DFT results

r²SCAN predicts that LaRh2SbP in P4/nmm has a 450 nm reflectance of 44 %, a 550 nm reflectance of 42 %, a 633 nm reflectance of 50 % and a 650 nm reflectance of 50 %.
r²SCAN gives Cu9Fe9S16 in P-42m a 450 nm reflectance of 41 %, a 550 nm reflectance of 49 %, a 633 nm reflectance of 46 % and a 650 nm reflectance of 46 %.
r²SCAN gives Sr2Ni3RhSb4 in P-4m2, #115 a 450 nm reflectance of 35 %, a 550 nm reflectance of 42 %, a 633 nm reflectance of 50 % and a 650 nm reflectance of 51 %.
r²SCAN gives V4AuGaN2 in P-6m2, #187 a 450 nm reflectance of 50 %, a 550 nm reflectance of 59 %, a 633 nm reflectance of 56 % and a 650 nm reflectance of 55 %.
r²SCAN+rVV10 predicts that In12Bi3Sb in P4/mmm, #123 has a 450 nm reflectance of 78 %, a 550 nm reflectance of 79 %, a 633 nm reflectance of 83 % and a 650 nm reflectance of 83 %.
r²SCAN gives La8InGa2 in C2/m, #12 a 450 nm reflectance of 66 %, a 550 nm reflectance of 66 %, a 633 nm reflectance of 64 % and a 650 nm reflectance of 63 %.
r²SCAN gives Y4IrCu3 in Pmm2 a 450 nm reflectance of 48 %, a 550 nm reflectance of 53 %, a 633 nm reflectance of 57 % and a 650 nm reflectance of 58 %.
r²SCAN predicts that Sr3In4Ge2 in C2/m has a 450 nm reflectance of 61 %, a 550 nm reflectance of 57 %, a 633 nm reflectance of 57 % and a 650 nm reflectance of 57 %.
r²SCAN gives Sr4Zn2In in R-3m a 450 nm reflectance of 55 %, a 550 nm reflectance of 59 %, a 633 nm reflectance of 62 % and a 650 nm reflectance of 63 %.
r²SCAN predicts that YScAl in Cmcm, #63 has a 450 nm reflectance of 54 %, a 550 nm reflectance of 54 %, a 633 nm reflectance of 54 % and a 650 nm reflectance of 54 %.
r²SCAN predicts that Co2Ni7 in P-31m has a 450 nm reflectance of 68 %, a 550 nm reflectance of 65 %, a 633 nm reflectance of 67 % and a 650 nm reflectance of 68 %.
r²SCAN gives IrTeSe2 in P1, #1 a 450 nm reflectance of 44 %, a 550 nm reflectance of 46 %, a 633 nm reflectance of 44 % and a 650 nm reflectance of 44 %.
r²SCAN predicts that Ba4AgAu in P4/mmm, #123 has a 450 nm reflectance of 13 %, a 550 nm reflectance of 40 %, a 633 nm reflectance of 57 % and a 650 nm reflectance of 62 %.
r²SCAN+rVV10 gives SnAsTe3 in R3m a 450 nm reflectance of 70 %, a 550 nm reflectance of 62 %, a 633 nm reflectance of 63 % and a 650 nm reflectance of 63 %.
r²SCAN+rVV10 gives CsTl6Bi2 in P4/mmm, #123 a 450 nm reflectance of 62 %, a 550 nm reflectance of 62 %, a 633 nm reflectance of 58 % and a 650 nm reflectance of 57 %.
r²SCAN predicts that Sr2Ca4As3F2 in I4/mmm, #139 has a 450 nm reflectance of 29 %, a 550 nm reflectance of 21 %, a 633 nm reflectance of 17 % and a 650 nm reflectance of 18 %.